First-principles data

r2SCAN+rVV10 on rev-vdW-DF2 geometries gives an ordered monolayer of the thiol C2H6S (R-SH → RS* + ½ H2, R = ethyl) on bare Cu(111) surface (3.64 molecules/nm², 1 per cell) (remark: not checked against measurements) a bare-surface work function Φ0 of 4.95 eV.